Calculated properties

CsRbO2 [C2/c]; r²SCAN; average Rb-site bond length (4 nearest neighbors): 2.825 Å